DFT results

At the TPSS level, K2SF2Cl4 (I4/mmm) (with the lattice vectors of K2SeF2Cl4) shows a theoretical smallest direct gap of 2.390 eV.

According to GGA-PBEsol, Al5Ga2P6As (R3m) (at 2 GPa) has a theoretical smallest direct gap of 1.770 eV.